DFT results

Crystal  Symmetry  Case  Method  Remark  Result
Ta2NbWGe2Si6  No. 107  -  r2SCAN  -  electronic density of states near the Fermi level (within about 0.4 eV) 0.255 states/eV per atom; maximum phonon frequency at Γ (simulation cell) 364.0 cm^-1
ScZrN2  No. 123  -  r2SCAN  -  unit-cell parameter a 3.212 angstrom; lattice parameter c 4.533 angstrom; calculated density 5.829 g/cm^3; avg. NN distance rNN 2.266 angstrom; shortest N–neighbor distance in the first coordination shell 2.266 angstrom; largest N–ligand distance in the first coordination shell 2.271 angstrom
HfTe2  No. 186  under 3 GPa pressure  rVV10  -  mean atomic volume 29 Å³ per atom
CsInBr3  No. 225  -  SevenNet-0 (machine-learned potential)  -  mean atomic volume 40 Å³ per atom
ilmenite-type ZnGeO3  -  -  LDA+U  -  computed minimum direct band gap 2.834 eV
CrSi2  No. 70  +3% biaxial strain in (001), no Poisson relaxation  PET-OMat-S (machine-learned potential)  -  total energy per atom referenced to zero strain 25.78 meV atom⁻¹; direction-averaged in-plane stress σip (positive for tension) 10.75 GPa
hR24-WB3  -  -  BLYP  -  mean atomic volume 10 Å³ per atom
Be2Al2Si2P5N  No. 1  uniaxially strained by -3.6% along [100]  PBEsol  doubtful  one-third of the trace of the high-frequency dielectric tensor 10.19; orientationally averaged refractive index in the long-wavelength limit 3.192
Zr2MoAu  No. 123  [100]–[001] shear strain: +0.75%  r2SCAN  -  avg. NN distance rNN 2.887 angstrom; shortest Zr–neighbor distance in the first coordination shell 2.858 angstrom; largest Zr–ligand distance in the first coordination shell 3.481 angstrom
KPN2  No. 227  -  vdW-DF-cx  -  effective mass of electrons 0.52 m₀
TiPt2Se4Te2  P-3m1  -  HSE06  doubtful: it includes the strain energy of another functional's geometry  formation enthalpy -0.7 eV atom⁻¹
LiZn2GaAl  No. 119  -  AM05  -  computed Eg 0.0 eV